beta-Ga2O3 (space group C2/m), interstitial Mo atom
functional: DD-RSH-CAM
remark: this charge state isn't settled
nearest-neighbor Mo-O distance (charge state +6): 1.72 Å
nearest-neighbor Mo-O distance (charge state +5): 1.91 Å
nearest-neighbor Mo-O distance (charge state +4): 1.97 Å
nearest-neighbor Mo-O distance (charge state +3): 1.99 Å
nearest-neighbor Mo-O distance (charge state +2): 1.99 Å

cuprite Cu2O, substitutional Mo impurity at the Cu site
functional: hybrid DFT (HSE06)
nearest-neighbor Mo-O distance (charge state +2): 1.96 Å
off-center distance of the Mo dopant, charge state +2: 0.26 Å
nearest-neighbor Mo-O distance (charge state +1): 1.69 Å
off-center distance of the Mo dopant, charge state +1: 0.27 Å
nearest-neighbor Mo-O distance (charge state 0): 1.72 Å
off-center distance of the Mo dopant, charge state 0: 0.48 Å

cubic CeO2, substitutional Mo impurity at the Ce site
functional: DFT (r2SCAN)
nearest-neighbor Mo-O distance (charge state +2): 1.80 Å
off-center distance of the Mo dopant, charge state +2: 0.01 Å
nearest-neighbor Mo-O distance (charge state 0): 1.95 Å
off-center distance of the Mo dopant, charge state 0: 0.47 Å